First-principles data

compound, space group, case, method, result
SrNbO3, Pm-3m, on the lattice of SrTiO3, LDA, computed band gap 0.00 eV
monoclinic WMoSi4, P2, biaxially strained by -1.5% in the (001) plane, PET-OMat-S (machine-learned potential), volume 13.3 Å³ per atom
cubic TlMgLaMoO6, F-43m, lattice fixed to that of KMgLaMoO6, HSE06@PBE, computed smallest direct gap 2.846 eV
BaHfS3, P3m1, -, optB88-vdW, formation energy -1.85 eV per atom